Simulation summary

When platinum dialuminide (Fm$\bar{3}$m) (fluorite-type structure, under a constant hydrostatic pressure of 4 GPa, in tension along [100], other stresses relaxed, stress and strain counted from the hydrostatic state) is calculated with DFT (r2SCAN) (remark: past the first instability in r2SCAN), the ε$_{trans}$ (⊥ load, ⊥ [010]) at ε$_{axial}$ = +25% is -8.6 %, the ε$_{trans}$ (⊥ load, ⊥ [010]) at ε$_{axial}$ = +27.5% is -9.2 %, the ε$_{trans}$ (⊥ load, ⊥ [010]) at ε$_{axial}$ = +30% is -9.7 %, the ε$_{trans}$ (⊥ load, ⊥ [010]) at ε$_{axial}$ = +32.5% is -10.2 %, the ε$_{trans}$ (⊥ load, ⊥ [010]) at ε$_{axial}$ = +35% is -10.5 % and the ε$_{trans}$ (⊥ load, ⊥ [010]) at ε$_{axial}$ = +37.5% is -11.0 %.
We ran DFT (r2SCAN) on a periodically ordered alloy containing 1 Mn_Ga per 8 Ga lattice sites in gallium monoarsenide (F$\bar{4}$3m) (neutral Ga7MnAs8 cell of symmetry F-43m, in tension along [111], other stresses relaxed) and found that its lateral strain in the [1$\bar{1}$0] direction at 1% elongation is -0.2 %, its lateral strain in the [1$\bar{1}$0] direction at 2.5% elongation is -0.6 %, its lateral strain in the [1$\bar{1}$0] direction at 5% elongation is -1.1 %, its lateral strain in the [1$\bar{1}$0] direction at 7.5% elongation is -1.5 %, its lateral strain in the [1$\bar{1}$0] direction at 10% elongation is -1.8 % and its lateral strain in the [1$\bar{1}$0] direction at 12.5% elongation is -2.1 %.
When a periodically ordered alloy containing 1 Be_W per 16 W lattice sites in wolfram (Im$\bar{3}$m) (neutral W15Be cell of symmetry Pm-3m, in tension along [100], other stresses relaxed) is calculated with DFT (r2SCAN), the ε$_{trans}$ (⊥ load, ⊥ [010]) at ε$_{axial}$ = +1% is -0.3 %, the ε$_{trans}$ (⊥ load, ⊥ [010]) at ε$_{axial}$ = +2.5% is -0.7 %, the ε$_{trans}$ (⊥ load, ⊥ [010]) at ε$_{axial}$ = +5% is -1.4 %, the ε$_{trans}$ (⊥ load, ⊥ [010]) at ε$_{axial}$ = +7.5% is -2.1 %, the ε$_{trans}$ (⊥ load, ⊥ [010]) at ε$_{axial}$ = +10% is -2.9 % and the ε$_{trans}$ (⊥ load, ⊥ [010]) at ε$_{axial}$ = +12.5% is -3.8 %.
When LiF (Fm-3m) (in tension along [111], other stresses relaxed) is calculated with DFT (r2SCAN) (remark: past the first instability in r2SCAN), the ε$_{trans}$ (⊥ load, ⊥ [1$\bar{1}$0]) at ε$_{axial}$ = +17.5% is -0.8 %, the ε$_{trans}$ (⊥ load, ⊥ [1$\bar{1}$0]) at ε$_{axial}$ = +20% is -0.6 %, the ε$_{trans}$ (⊥ load, ⊥ [1$\bar{1}$0]) at ε$_{axial}$ = +22.5% is -0.5 %, the ε$_{trans}$ (⊥ load, ⊥ [1$\bar{1}$0]) at ε$_{axial}$ = +25% is -0.2 %, the ε$_{trans}$ (⊥ load, ⊥ [1$\bar{1}$0]) at ε$_{axial}$ = +27.5% is 0.2 % and the ε$_{trans}$ (⊥ load, ⊥ [1$\bar{1}$0]) at ε$_{axial}$ = +30% is 0.6 %.
We ran DFT (r2SCAN) on a periodically ordered alloy containing 1 Pt_Mo per 16 Mo lattice sites in molybdenum (Im$\bar{3}$m) (neutral Mo15Pt cell of symmetry Pm-3m, in tension along [100], other stresses relaxed) and found that its lateral strain in the [010] direction at 1% elongation is -0.3 %, its lateral strain in the [010] direction at 2.5% elongation is -0.7 %, its lateral strain in the [010] direction at 5% elongation is -1.4 %, its lateral strain in the [010] direction at 7.5% elongation is -2.2 %, its lateral strain in the [010] direction at 10% elongation is -2.9 % and its lateral strain in the [010] direction at 11.2% elongation is -3.4 %.
We ran DFT (r2SCAN) on vanadium trialuminide (I4/mmm) (D022 structure, in tension along [100], other stresses relaxed) (remark: run without spin, though a magnetic state lies lower at the highest stress; past the first instability in r2SCAN) and found that its lateral strain in the [010] direction at 13.8% elongation is -6.1 %, its lateral strain in the [010] direction at 15% elongation is -7.2 %, its lateral strain in the [010] direction at 15.6% elongation is -7.7 %, its lateral strain in the [010] direction at 16.2% elongation is -9.8 % and its lateral strain in the [010] direction at 17.5% elongation is -19.5 %.
When niobium trialuminide (I4/mmm) (D022 structure, under a constant hydrostatic tension of 2 GPa, in tension along [001], other stresses relaxed, stress and strain counted from the hydrostatic state) is calculated with DFT (r2SCAN), the ε$_{trans}$ (⊥ load, ⊥ [100]) at ε$_{axial}$ = +15% is -1.0 %.
We ran DFT (r2SCAN) on germanium(II) telluride (R3m) (polar rhombohedral structure, in compression along [0001], other stresses relaxed) (remark: past the first instability in r2SCAN) and found that its lateral strain in the [2$\bar{1}$$\bar{1}$0] direction at 8% axial compression is 1.5 %, its lateral strain in the [2$\bar{1}$$\bar{1}$0] direction at 10% axial compression is 2.0 %, its lateral strain in the [2$\bar{1}$$\bar{1}$0] direction at 12% axial compression is 2.6 %, its lateral strain in the [2$\bar{1}$$\bar{1}$0] direction at 14% axial compression is 3.3 %, its lateral strain in the [2$\bar{1}$$\bar{1}$0] direction at 16% axial compression is 4.1 % and its lateral strain in the [2$\bar{1}$$\bar{1}$0] direction at 18% axial compression is 5.0 %.
When beryllium telluride (F$\bar{4}$3m) (in tension along [111], other stresses relaxed) is calculated with DFT (r2SCAN), the lateral strain in the [1$\bar{1}$0] direction at 1% elongation is -0.2 %, the lateral strain in the [1$\bar{1}$0] direction at 2.5% elongation is -0.4 %, the lateral strain in the [1$\bar{1}$0] direction at 5% elongation is -0.7 %, the lateral strain in the [1$\bar{1}$0] direction at 7.5% elongation is -1.0 %, the lateral strain in the [1$\bar{1}$0] direction at 10% elongation is -1.2 % and the lateral strain in the [1$\bar{1}$0] direction at 12.5% elongation is -1.3 %.